Formula, Symmetry, System, Functional, Remark, Result
AsBGaSb, "Pmm2, No. 25", under 3 GPa pressure, OFR2, -, DOS near E_F (about ±0.2 eV) 0.034 states/eV per atom
CaRh2AlSi, I4mm, at 5 GPa, DFT-PBEsol, without LO-TO splitting, ω_max(Γ) 414 cm-1
S4Te3Y4, "C2/m, No. 12", "[100], [010] shear strain component = +1.2%", DFT (LDA), -, calculated minimum direct band gap 1.210 eV
BaPbMo2O6, Fm-3m, -, DFT-HSE06, doubtful: the cell and its end members may not have kept one structure, enthalpy of mixing ΔH_mix from the Pm-3m end members BaMoO3 and PbMoO3 0.337 meV/atom
Br2O2Sr2Zn, "C2/m, No. 12", -, DFT-HSE06, doubtful: it includes the strain energy of another functional's geometry, heat of formation -2.3 eV/atom
CuGe2MnSc, "I-4m2, No. 119", -, PBEsol+SOC, -, magnetic moment 0.6 μ_B/atom
Co2AsPO8, P-1, -, rVV10, -, bulk modulus K 84 GPa
Ru2TaZr, "P4/mmm, No. 123", -, DFT-PBEsol, -, atomic volume 16 A^3/atom